Simulation summary

compound  space group  system  measured  theory  result
orthorhombic CaTi2O5  Pbam  gap: own, wavelength: 589, thickness: 500  -  r2SCAN with independent particles and r2SCANh's gap, at long wavelengths  static refractive index in the independent-particle approximation 2.15; IPA birefringence Δn(0) in the static limit 0.171
orthorhombic MgBeTi2V2O8  C222_1  gap: own, wavelength: 589, thickness: 30  -  r2SCAN+U with independent particles and r2SCAN+U's gap, at long wavelengths  static refractive index in the independent-particle approximation 2.67; IPA birefringence Δn(0) in the static limit 0.132
rhombohedral dinickel trioxide  R-3  gap: HSE06, wavelength: 589, thickness: 500  -  r2SCAN+U with independent particles and HSE06's gap, at long wavelengths  static refractive index in the independent-particle approximation 3.44; IPA birefringence Δn(0) in the static limit 0.019
alpha-Si3N4  P31c  gap: HSE06, wavelength: 589, thickness: 500  refractive index = 2.1 (α, single crystal)  r2SCAN with independent particles and HSE06's gap, at long wavelengths  static refractive index in the independent-particle approximation 1.96; IPA birefringence Δn(0) in the static limit 0.011
rhombohedral molybdic oxide  R3c  gap: G0W0, wavelength: 193, thickness: 500  MoO3 (Pnma): refractive index = 2.3  r2SCAN+U with independent particles and G0W0's gap, at long wavelengths  static refractive index in the independent-particle approximation 2.30; IPA birefringence Δn(0) in the static limit 0.288
orthorhombic Rb2TiAs2  Ibam  gap: own, wavelength: 589, thickness: 500  -  r2SCAN with independent particles and r2SCAN+rVV10's gap, at long wavelengths  static refractive index in the independent-particle approximation 3.00; IPA birefringence Δn(0) in the static limit 1.519
tetragonal La2Ti2O5S2  I4/mmm  gap: HSE06, wavelength: 589, thickness: 500  -  r2SCAN with independent particles and HSE06's gap, at long wavelengths  static refractive index in the independent-particle approximation 2.39; IPA birefringence Δn(0) in the static limit 0.003
triclinic Cu2Hg3Ga2S2Cl6  P-1  gap: own, wavelength: 1064, thickness: 500  -  r2SCAN with independent particles and HSEsol's gap, at long wavelengths  static refractive index in the independent-particle approximation 2.15; IPA birefringence Δn(0) in the static limit 0.650
rutile titanium(IV) oxide  P4_2/mnm  gap: own, wavelength: 589, thickness: 500  refractive index = 2.7 (rutile, in air), size of the birefringence = 0.287 (rutile, mean value)  r2SCAN with independent particles and r2SCAN's gap, at long wavelengths  static refractive index in the independent-particle approximation 2.65; IPA birefringence Δn(0) in the static limit 0.210
Ni3SiO6  R3  gap: HSE06, wavelength: 589, thickness: 500  -  r2SCAN+U with independent particles and HSE06's gap, at long wavelengths  static refractive index in the independent-particle approximation 2.63; IPA birefringence Δn(0) in the static limit 0.181
hexagonal lutetium orthoborate  P-62c  gap: HSE06, wavelength: 589, thickness: 500  -  r2SCAN with independent particles and HSE06's gap, at long wavelengths  static refractive index in the independent-particle approximation 1.73; IPA birefringence Δn(0) in the static limit 0.014
monoclinic TiWMoO8  P2_1  gap: HSE06, wavelength: 589, thickness: 500  -  r2SCAN+rVV10 with independent particles and HSE06's gap, at long wavelengths  static refractive index in the independent-particle approximation 2.43; IPA birefringence Δn(0) in the static limit 0.182
monoclinic KB3S5  C2  gap: HSE06, wavelength: 589, thickness: 500  -  r2SCAN with independent particles and HSE06's gap, at long wavelengths  static refractive index in the independent-particle approximation 2.10; IPA birefringence Δn(0) in the static limit 0.416
triclinic Ba7SrCaSi12O15(CN2)6N8  P1  gap: own, wavelength: 546, thickness: 500  -  r2SCAN with independent particles and PBE0's gap, at long wavelengths  static refractive index in the independent-particle approximation 1.73; IPA birefringence Δn(0) in the static limit 0.201
orthorhombic YMoO3  Pnma  gap: HSE06, wavelength: 633, thickness: 200  -  r2SCAN+U with independent particles and HSE06's gap, at long wavelengths  static refractive index in the independent-particle approximation 2.26; IPA birefringence Δn(0) in the static limit 0.084
MgPdO3  R-3  gap: G0W0, wavelength: 193, thickness: 500  -  r2SCAN with independent particles and G0W0's gap, at long wavelengths  static refractive index in the independent-particle approximation 2.53; IPA birefringence Δn(0) in the static limit 0.076
orthorhombic Cd17Ge2Te17  Pmm2  gap: HSE06, wavelength: 589, thickness: 500  -  r2SCAN+rVV10 with independent particles and HSE06's gap, at long wavelengths  static refractive index in the independent-particle approximation 2.82; IPA birefringence Δn(0) in the static limit 0.046
triclinic ZnTaNbO6  P1  gap: HSE06, wavelength: 589, thickness: 500  -  r2SCAN with independent particles and HSE06's gap, at long wavelengths  static refractive index in the independent-particle approximation 2.02; IPA birefringence Δn(0) in the static limit 0.217
triclinic Sr2ZrTi(BO3)4  P-1  gap: own, wavelength: 589, thickness: 500  -  r2SCAN with independent particles and r2SCAN's gap, at long wavelengths  static refractive index in the independent-particle approximation 1.90; IPA birefringence Δn(0) in the static limit 0.108
monoclinic HgZnAs4  Pc  gap: own, wavelength: 1064, thickness: 500  -  r2SCAN with independent particles and HSEsol's gap, at long wavelengths  static refractive index in the independent-particle approximation 3.42; IPA birefringence Δn(0) in the static limit 0.102
monoclinic DyZrNS2  C2/m  gap: G0W0, wavelength: 589, thickness: 500  -  r2SCAN with independent particles and G0W0's gap, at long wavelengths  static refractive index in the independent-particle approximation 2.57; IPA birefringence Δn(0) in the static limit 0.074
Cs6Lu8O12(O2)3  P-1  gap: HSE06, wavelength: 589, thickness: 500  -  r2SCAN with independent particles and HSE06's gap, at long wavelengths  static refractive index in the independent-particle approximation 1.86; IPA birefringence Δn(0) in the static limit 0.061
Sc2WO6  P2/c  gap: HSE06, wavelength: 589, thickness: 500  -  r2SCAN with independent particles and HSE06's gap, at long wavelengths  static refractive index in the independent-particle approximation 2.21; IPA birefringence Δn(0) in the static limit 0.094
monoclinic BaLaMoTcO6  Pc  -  -  r2SCAN+U with independent particles and r2SCAN+U's gap, at long wavelengths  static refractive index in the independent-particle approximation 2.56
SiP4SeCl2  P-1  gap: HSE06, wavelength: 589, thickness: 500  -  r2SCAN with independent particles and HSE06's gap, at long wavelengths  static refractive index in the independent-particle approximation 2.51; IPA birefringence Δn(0) in the static limit 0.480
Cr2O4F  C2/c  gap: HSE06, wavelength: 193, thickness: 500  -  r2SCAN with independent particles and HSE06's gap, at long wavelengths  static refractive index in the independent-particle approximation 2.24; IPA birefringence Δn(0) in the static limit 0.208
Ge15Si3Se28S8  P222  gap: own, wavelength: 589, thickness: 500  -  r2SCAN with independent particles and HSEsol's gap, at long wavelengths  static refractive index in the independent-particle approximation 2.04; IPA birefringence Δn(0) in the static limit 0.134
monoclinic Hf2TiNb3O9N3  P2_1  gap: HSE06, wavelength: 589, thickness: 500  -  r2SCAN with independent particles and HSE06's gap, at long wavelengths  static refractive index in the independent-particle approximation 2.52; IPA birefringence Δn(0) in the static limit 0.124
monoclinic Hf3Ti7O20  P2/c  gap: HSE06, wavelength: 589, thickness: 500  -  r2SCAN with independent particles and HSE06's gap, at long wavelengths  static refractive index in the independent-particle approximation 2.29; IPA birefringence Δn(0) in the static limit 0.132
triclinic GeTe2Se2S6O18F6  P-1  gap: HSE06, wavelength: 589, thickness: 500  -  r2SCAN with independent particles and HSE06's gap, at long wavelengths  static refractive index in the independent-particle approximation 1.82; IPA birefringence Δn(0) in the static limit 0.413
tetragonal La3Ge6N11  P4bm  gap: HSE06, wavelength: 589, thickness: 500  -  r2SCAN with independent particles and HSE06's gap, at long wavelengths  static refractive index in the independent-particle approximation 2.27; IPA birefringence Δn(0) in the static limit 0.041
rhombohedral LuSb3O6  R-3  gap: HSE06, wavelength: 589, thickness: 500  -  r2SCAN with independent particles and HSE06's gap, at long wavelengths  static refractive index in the independent-particle approximation 2.18; IPA birefringence Δn(0) in the static limit 0.069